Simulation summary

When a perfect crystal of fcc Cu (normal tension on (335) at 0 K, lateral lattice clamped, no shear, smallest repeating cell (slip-free)) is calculated with DFT-r2SCAN, the mean lateral stress at the highest normal stress, tension positive is 11.4 GPa.
When the (0001) surface of hexagonal La2O3, initially bare, after adsorbing 7.5 HCl per square nanometre (1.20 nm² supercell) is calculated with r²SCAN+rVV10 (remark: a rebuilt layer, which a real surface needn't reach), the ⟨q_Bader⟩ before modification, lifted surface La bonded to 4 added Cl is 2.09 e, the ⟨q_Bader⟩ after modification, lifted surface La bonded to 4 added Cl is 2.12 e, the mean intact La–O back-bond length prior to modification for a raised surface La atom that binds 4 added Cl is 2.597 Å and the mean d(La–O) of intact back bonds after modification (lifted surface La bearing 4 added Cl) is 2.352 Å.